Computed values

- ordered Ba2PCl0.5Br0.5 in P2/m: PBEsol wavenumber of the lowest-lying optical phonon at the Brillouin zone centre (negative if imaginary) 51.68 cm-1
- intermetallic WRu3Al2 in P4/mmm, under biaxial strain of -2% in the (100) plane: r2SCAN wavenumber of the lowest-lying optical phonon at the Brillouin zone centre (negative if imaginary) 111.4 cm-1
- intermetallic CoGa in P213: PET-OMat-S (machine-learned potential) wavenumber of the lowest-lying optical phonon at the Brillouin zone centre (negative if imaginary) 95.20 cm-1
- intermetallic TaIr2In in Fm-3m: MACE-MPA-0 (machine-learned potential) wavenumber of the lowest-lying optical phonon at the Brillouin zone centre (negative if imaginary) 73.37 cm-1
- intermetallic Rh6CuNiAl4 in I4/mmm, under biaxial strain of -1.5% in the (100) plane: PET-OMat-S (machine-learned potential) wavenumber of the lowest-lying optical phonon at the Brillouin zone centre (negative if imaginary) 67.51 cm-1
- Pb3Sn2SeTe4 in I4mm: r2SCAN wavenumber of the lowest-lying optical phonon at the Brillouin zone centre (negative if imaginary) -40.22 cm-1
- C49 hafnium disilicide, under biaxial strain of +1% in the (010) plane: PET-OMat-S (machine-learned potential) wavenumber of the lowest-lying optical phonon at the Brillouin zone centre (negative if imaginary) 101.6 cm-1
- Sn4S7O in P1: MACE-MPA-0 (machine-learned potential) wavenumber of the lowest-lying optical phonon at the Brillouin zone centre (negative if imaginary) 21.87 cm-1